DFT results

Compound & Theory & Remark & Length of the longest C-O bond within the adsorbed species [Å] & Intra-adsorbate Mo–H bond length [Å] \\
\hline
MoHCp(CO)3 adsorbed on Mo(110) & rev-vdW-DF2 & some starts fell apart, so it may be short-lived & 1.36 & 1.92 \\